DFT results

| Crystal | Symmetry | System | Functional | Remark | Result |
|---|---|---|---|---|---|
| bond-breaking step MoO2Cl2* → MoOCl2* + O* on chlorine-precovered molybdenum (110), 8.0 Cl nm⁻² | - | supercell area of 1.12 nm² | optB88-vdW//rev-vdW-DF2 | the same calculation in rev-vdW-DF2 missed its lab check on clean surfaces' barriers; the layer rearranges into a higher form than its reference, and a lower one may exist; the saddle has no imaginary mode on a rigid slab | activation barrier relative to the adsorbed reactant 0.71 eV |
| gas-phase ZrH3Cl fragmenting into ZrH2Cl and atomic hydrogen | - | - | ωB97M-V//ωB97X-D3(BJ) | not checked against measurements; a structure keeps a stray imaginary mode | dissociation energy at 0 K 3.04 eV |
| dissociative electron attachment to gas-phase CH2ClI yielding CH2Cl⁻ + I | - | - | PBE0-D3(BJ)//ωB97X-D3(BJ) | not checked against measurements | thermochemical threshold Eth(0 K) 1.59 eV |
| amorphous MgSiO3 | - | reaction Mg-O + H2O → Mg-OH + H-O of one molecule with one Mg-O bond, at one 3.04 Å bond picked as typical, with the attacked Mg bonded to 5 O, and the leaving O to 2 Si at angles of 77° and 149° to the bond, before the molecule comes | r2SCAN+rVV10 | a learned potential made the glass | Bader atomic charge Q of the attacked magnesium centre 1.72 e; Bader charge q(O) of the leaving atom -1.64 e |
| AlClF2 adsorbed on NiAl(110) exposing both Al and Ni atoms | - | - | RPBE//rev-vdW-DF2 | the same calculation in rev-vdW-DF2 missed its lab check on binding energies | G_ads (harmonic), 10 Pa, 200 °C 0.17 eV; G_ads (harmonic), 10 Pa, 300 °C 0.43 eV; G_ads (harmonic), 10 Pa, 400 °C 0.69 eV |
| Si(100)-(2×1), with one H on each dimer atom | - | band of the antisymmetric C-H stretch of CH2 bonded to C and Si (mixed with the antisymmetric C-H stretch of CH2 bonded to two C; one mode per cell) at the reacting site after the step Si-H* + Si(nPr)(OMe)3 → Si-Si(nPr)(OMe)2* + MeOH, 1.2 nm² cell | r2SCAN+rVV10 | the product may have lower forms | harmonic wavenumber 3043 cm⁻¹; Morse-corrected vibrational frequency 2913 cm⁻¹; harmonic frequency of the deuterated isotopologue (D replacing H) 2251 cm⁻¹ |
| a-Al2O3 with an OH site density of 7.2 sites/nm² | - | reaction OH* + benzotriazole → C6H4N3* + H2O, surface cell area 1.11 nm² | r2SCAN+rVV10 | this method missed its lab check on barriers; a higher saddle may lie on the way; one patch of a glass that a learned potential made; other bonds change too; the slab has a lower form | ETS relative to the separated reactants -1.02 eV |
| amorphous InGaZnO4 of low density (5.24 g/cm³) | - | O atom (neighbours Ga at 1.98 Å (which has 5 O), In at 2.19 Å (4 O), In at 2.21 Å (5 O), In at 2.23 Å (5 O); 2.47 Å from the defect) at an O vacancy holding two H (charge 0; as two H on metals; the missing O was bonded to 2 In and 1 Ga; nearest metals Ga at 1.8 Å, In at 2.3 Å, In at 2.4 Å, Ga at 3.2 Å and Ga at 3.4 Å) | r2SCAN ΔSCF | not checked against measurements; a learned potential made the glass | ΔBE(O 1s) relative to the O mean in the defect-free film 0.36 eV |
| the gas-phase reaction AsH2(tBu) + NH3 → AsH2(NH2) + isobutane | - | - | PBE0-D3(BJ) | not checked against measurements | 298 K reaction enthalpy 15.8 kJ mol⁻¹; ΔS(298 K, 1 bar) for the reaction 18 J/(mol K) |
| Zr5Sb3P | P63/mcm | r2SCAN structure | r2SCAN+SOC + Boltzmann transport with a constant relaxation time | the same calculation in r2SCAN missed its lab check on Hall coefficients for a constant mean free path | ordinary low-field Hall coefficient RH for B ∥ a at 295 K (negative for electrons) -6.16 ×10⁻¹⁰ m³/C; ordinary part of the weak-field Hall coefficient at 295 K for H//c (RH < 0 if electron-like) -16.2 ×10⁻¹⁰ m³/C; orientationally averaged weak-field ordinary Hall coefficient at 295 K -9.50 ×10⁻¹⁰ m³/C |
| Ti-doped β-Ga2O3 (C2/m, 2.5% of Ga sites substituted, 9.5×10²⁰ cm⁻³) | - | uncharged dopants in a regular array, each next to 6 oxygen atoms, r2SCAN lattice as before doping, SOC ignored | r²SCAN | not checked against measurements; one dopant per cell can't show mixed charge states; dopant states pin the Fermi level, so the carrier count is an estimate | number of conduction electrons per impurity atom 0.14 |
| the gas-phase reaction GeMe3(OEt) → GeHMe3 + MeCHO | - | - | transition-state theory on r2SCAN-D4//PBE0-D3(BJ) | not checked against measurements | log10[k∞(200 °C)/s⁻¹] -13.7; log10[k∞(300 °C)/s⁻¹] -9.0; log10[k∞(400 °C)/s⁻¹] -5.6 |
| a-SiO2 with an OH site density of 4.1 sites/nm² | - | reaction O-H* + MoCl5 → O-MoCl4* + HCl at a full inhibitor layer of (3-aminopropyl)triethoxysilane (bound by APTES + H* → SiC7H18NO2* + C2H6O; 1.4 per nm²), less one molecule per cell,, at a gas pressure of 10 Pa, in a 1.45 nm² simulation cell | transition-state theory on HSE06-D3(BJ)//r2SCAN+rVV10 | not checked against measurements; an unconfirmed saddle; one patch of a glass that a learned potential made; the slab has a lower form; with estimated vibrations | Arrhenius activation energy Ea with the adsorbed state as initial state, T = 400 °C 1.06 eV; lg(k/s⁻¹) for the reaction starting from the adsorbed state, 400 °C 5.2; common logarithm of the rate coefficient for the reverse process (per second) at 400 °C 8.3; log10 of the reaction probability at 400 °C -1.4 |
| bulk SrF2 | Fm-3m | etch reaction SrF2(s) + 2 CH4(g) → Sr(CH3)2(g) + 2 HF(g) | HSE06-D3(BJ)//r2SCAN+rVV10 | only r2SCAN+rVV10 has a lab check's verdict | energy change of the overall reaction per etched atom 9.98 eV |
| the aqueous oxidation of the Si-Si bond of SiH(SiH3)F-SiH3 (a cluster model of silicon) by HO2⁻ | - | 3 further explicit waters, etchant at 1 mol/L, an alternative to the lowest path found, multistep oxidation | ωB97M-V/C-PCM//B3LYP-D4 | this method missed its lab check; rough, as a constrained structure stands in for a saddle | Gibbs energy of activation at 25 °C taken as the largest increase from the reactants or any preceding minimum 60.3 kJ mol⁻¹ |
| Ag | Fm-3m, #225 | unsupported (111) film with a thickness of 4.03 nm, made, 17 ML, T = 300 K, I ∥ [1-21] | PBEsol on rescaled r2SCAN geometries | not checked against measurements | ballistic Landauer conductance per unit width at μ − EF = -0.2 eV 42.6 G₀/nm; ballistic Landauer conductance per unit width at μ − EF = -0.1 eV 43.3 G₀/nm; ballistic Landauer conductance per unit width at μ − EF = +0.1 eV 43.9 G₀/nm; ballistic Landauer conductance per unit width at μ − EF = +0.2 eV 44.1 G₀/nm |
| SiH3Cl* on Si-terminated PtSi(011) (setting with b < a < c) | - | - | r2SCAN+rVV10//rev-vdW-DF2 | the same calculation in rev-vdW-DF2 missed its lab check | binding energy to the surface (negative if bound) -0.35 eV; formation energy referenced to gas-phase SiH4, HCl and H2 -1.14 eV |
| the gas-phase dissociative electron attachment e⁻ + WH → W + H⁻ | - | - | CCSD(T)//ωB97X-D3(BJ) | not checked against measurements; a ground state's spin is unsure | thermochemical threshold Eth(0 K) 2.08 eV |
| gas-phase reaction Ta(OEt)5 + NH3 → Ta(NH2)(OEt)4 + EtOH | - | - | transition-state theory on ωB97M(2)//PBE0-D3(BJ) | not checked against measurements; the saddle lies below the separated products; the barrier from the reactants' complex may be much higher | log10 of the pseudo-first-order rate constant in s⁻¹ at 100 Pa of co-reactant and 200 °C 0.1; log10 of the pseudo-first-order rate constant in s⁻¹ at 100 Pa of co-reactant and 300 °C 0.4; log10 of the pseudo-first-order rate constant in s⁻¹ at 100 Pa of co-reactant and 400 °C 0.7 |
| splitting of adsorbed C2 into 2 adsorbed carbon atoms on the silicon-terminated (111) face of CoSi2 | - | - | r2SCAN+rVV10//rev-vdW-DF2 | the same calculation in rev-vdW-DF2 missed its lab check; the saddle has no imaginary mode on a rigid slab; the barrier may be too low, as DFT didn't follow the whole path | activation barrier relative to the adsorbed reactant 2.28 eV |
| Si2N2O | Cmc2_1, #36 | H_i-P_Si associate, charge 0, C1 symmetry, local vibrational mode: the highest of 4, mainly a stretch of P-H | r²SCAN | - | harmonic wavenumber 2335 cm⁻¹; ω_harm (defect H → D) 1674 cm⁻¹ |
| vdW heterojunction of 1L CdBr2 on 1L InSe with antiparallel AbbA-BaC stacking order | - | site order bottom to top, uppercase = anion, coherently strained layers | DFT-LDA | not checked against measurements | interlayer distance between facing atomic planes 3.007 Å; dipole potential step (upper vacuum relative to lower vacuum) 81.3 mV; interlayer C-mode frequency (rigid-layer approximation) 13.0 cm⁻¹; layer-breathing mode (LBM) frequency for rigid layers 26.0 cm⁻¹ |
| baddeleyite-type HfO2 | - | S_O, O site with 3 Hf ligands, mean bond length 2.08 Å, net spin moment 0 μB when the charge is +8 and 1 μB when it is +7 | DD-r2SCAN | it has rearranged away from the named sites; the same atoms are lower as another defect; one charge is never the lowest (negative U); an unsure charge correction; one vibration describes it poorly; such values missed their lab check | HR factor, q = +8, starting at the q = +7 geometry 88; effective harmonic phonon energy of the q = +8 potential energy curve in the +8/+7 configuration coordinate diagram 35 meV; HR factor, q = +7, starting at the q = +8 geometry 83; effective harmonic phonon energy of the q = +7 potential energy curve in the +8/+7 configuration coordinate diagram 31 meV |
| amorphous In-Zn oxide (In:Zn = 2:1) | - | O atom (bonded to 4 In; 3.54 Å from the defect) at an O vacancy (charge 0; the missing O was bonded to 3 In; nearest metals In at 1.6 Å, In at 2.0 Å, In at 2.3 Å, In at 3.6 Å and In at 3.6 Å) | HSE06 on r2SCAN geometries | such values missed their lab check; a learned potential made the glass; it may ionize in a larger cell | ¹⁷O QCC (C_Q) -2.23 MHz |